Simulation summary

Crystal & Symmetry & Case & experiment & Theory & Remark & Result \\
\hline
mercuric telluride & - & (110) surface slab, ca. 12 Å thick, outermost tellurium exchanged for sulfur & - & DFT (LDA) & - & E_vac − E_VBM 5.43 eV \\
trigonal GST-147 & - & Ti substitutional on Sb (TiSb) (site 1 of 2), dopant: Ti, 8.33% & - & HSEsol & - & M_tot per cell 1 μB; maximum local spin moment 0.947 μB \\
Rb2LiAu3 & P-3m1 & - & - & PET-MAD-S 1.6 (machine-learned potential) & - & elastic Debye temperature θD 126.3 K \\
Al4Sb3As & P-43m & - & - & LAK & - & volume per atom 28.8 Å³ per atom \\
Cd5S4Se & R3m & (11-20) surface, 4.2 Å film & - & PW91 & - & calculated minimum direct band gap 2.326 eV \\
AuAl & - & (100) film, about 13 Å thick, with Tl for the outermost Al & - & DFT-PBE & - & mean nearest-neighbour (NN) spacing 2.639 Å; z_max − z_min of the atomic positions 12.77 Å; substituent–host nearest-neighbor distance in the film 3.023 Å \\
LaYSc2O6 & Cm & (010) surface plane, thickness t = 3.5 Å & - & TPSS & - & electron affinity 2.06 eV \\
NiAs-type titanium(II) sulfide & - & (10-10) surface plane, thickness t = 13.8 Å & - & DFT-r2SCAN & - & DOS within ~0.2 eV of EF 0.918 states/eV per atom \\
face-centered tetragonal indium & - & (100) surface plane, thickness t = 16.8 Å & In (I4/mmm): mean surface energy 0.674 J/m² (high temperature, near melting point) & DFT (LDA) & doubtful: it includes the strain energy of another functional's geometry & γ_surf 0.51 J/m2 \\
Heusler NbRu2Al & - & (110) surface plane, thickness t = 6.6 Å & - & DFT-PBEsol & doubtful: it includes the strain energy of another functional's geometry & γ_surf 2.82 J/m2 \\
CdHgZnTe3 & - & (010) surface slab, ~9 Å thick ({100} of the parent tetragonal lattice) & - & HSE06@PBE & - & calculated minimum direct band gap 1.720 eV \\
TiTaRu2 & P4/mmm & (110) surface plane, thickness t = 6.6 Å & - & LDA (VWN) & - & DOS within ~0.2 eV of EF 0.781 states/eV per atom \\
SnSSe & Cm & 2D form, 2-layer stack & - & PBEsol+D3(BJ) & doubtful & E_vac − E_VBM 5.99 eV \\
PdCuSn2 & Pnnm & (010) surface plane, thickness t = 14.1 Å & - & PET-OMat-S (machine-learned potential) & - & γ_surf 0.69 J/m2 \\
ordered W0.5Mo0.5S0.5Te1.5 & C2/m & - & - & DFT-r2SCAN & doubtful & electron band mass 0.61 m₀ \\
TiMoTe3Se & - & 2D form & - & DFT-HSE06 & - & calculated band gap 0.00 eV \\
carbon & Fd-3m & (110) surface plane, 3.8 Å thick hydrogen-passivated film & - & DFT-r2SCAN & - & E_vac − E_VBM 3.91 eV \\
CoNiAl2 & Cmcm & - & - & DFT-PBE & - & formation energy from the elements -0.61 eV/atom \\
ThCo2Sn2 & P4/nmm & (100) surface, 8.8 Å film & - & SevenNet-l3i5 (machine-learned potential) & - & γ_surf 0.89 J/m2 \\
Li2Cr3TeO8 & R-3m & W substitutional on Cr (WCr), 1 in every 6 substituted & - & DFT-PBEsol & - & energy of substitution 1.20 eV \\
ordered In0.5Al0.5P0.5As0.5 & R3m & (11-20) surface plane, thickness t = 6.1 Å & - & HSE06@PBE & - & electron affinity 4.61 eV \\
RuIrBr6 & P-31m & neutral Ir interstitial, 24-atom cell & - & DFT-r2SCAN & doubtful & DOS within ~0.4 eV of EF 0.390 states/eV per atom \\
Ta2BP & R-3m & (11-20) surface plane, thickness t = 10.0 Å & - & DFT-PBEsol & - & γ_surf 2.72 J/m2 \\
SnSi6C & P1 & Mg substitutional on Sn (MgSn), 1 in every 4 substituted & - & DFT-PBEsol & - & calculated gap between the highest occupied and lowest unoccupied levels 0.000 eV \\
B2 MgTl & Pm-3m & neutral Mg vacancy (VMg), 32-atom simulation cell & - & DFT-PBEsol & - & average outward displacement of the defect's nearest neighbors -0.123 Å; displacement d_max of the most displaced host atom 0.123 Å \\
Ta2GaC MAX phase & - & - & - & LAK & - & DOS within ~0.4 eV of EF 0.313 states/eV per atom \\
ordered MgGe0.5Si0.5O3 & R3 & neutral Ge vacancy (VGe), 40 atoms per supercell, pure elements as reference & - & DFT-r2SCAN & doubtful: it includes the strain energy of another functional's geometry & E_form 10.78 eV \\
TaVC & P-3m1 & Zr substitutional on vanadium (Zr_V), 1 in every 8 substituted & - & DFT-r2SCAN & - & energy of substitution 0.32 eV \\
Rb4WSeO6 & P3 & - & - & DFT-HSE06 & - & calculated band gap 3.85 eV \\
beta-manganese monoboride & - & (001) surface plane, thickness t = 8.2 Å & - & DFT-PBE & - & mean nearest-neighbour (NN) spacing 1.935 Å; z_max − z_min of the slab's atomic positions 6.999 Å; minimum distance between any two atoms 1.697 Å \\
Ni2Al5 & I4/mmm & Zn substituting for Al (4-fold site), 20% Zn & - & DFT-PBEsol & - & unit cell dimension a 2.797 Å; unit-cell edge length c 24.19 Å; average distance from the dopant site to its 4 nearest neighbors 2.521 Å; volumetric strain based on volume per atom -1.356 % \\
YLuAsBi & R3m & (11-20) surface plane, thickness t = 4.2 Å & - & DFT-PBE & - & calculated band gap 0.70 eV \\